Simulation summary

Crystal & Symmetry & Case & Theory & Remark & Result & measured \\
\hline
stannous sulfide & - & isolated sheet, in the unit cell of SnSe & LDA & - & E$_{vac}$ − E$_{CBM}$ 3.7 eV & - \\
2H-carborundum & P6$_{3}$mc & starting from the wurtzite structure & PBE & doubtful: it includes the strain energy of another functional's geometry & E$_{f}$ -0.3 eV/atom & SiC (phase not stated): formation enthalpy = -15 kcal/mol (298 K) \\
cubic bismuth antimonide & Fm-3m & - & PBEsol & - & E$_{f}$ 0.0 eV/atom & - \\
rhombohedral Al$_{2}$PAs & R3m & under biaxial strain of -2% in the (0001) plane & r2SCAN & - & calculated smallest direct gap 2.502 eV & - \\
rhombohedral Zn$_{2}$Mg$_{3}$O$_{5}$ & R-3m & 2 GPa & PBEsol & - & average electron effective mass 0.31 m_e & - \\
rhombohedral Cd$_{2}$SeTe & R3m & (0001) biaxial strain, ε$_{∥}$ = +3%, ε$_{⊥}$ = 0 & vdW-DF2 & - & strain energy E$_{s}$ 14.12 meV per atom; ⟨σ$_{∥}$⟩ (tension positive) 1.920 GPa & - \\
SnSb$_{2}$Te$_{4}$ & - & isolated sheet, under an in-plane biaxial strain of +3% & PBE & - & strain energy E$_{s}$ 12.29 meV per atom; mean normal membrane stress (tension positive) 2.616 N/m & - \\
HfTa3C4 & Pmmm & - & PBE & - & E$_{f}$ -0.8 eV/atom & - \\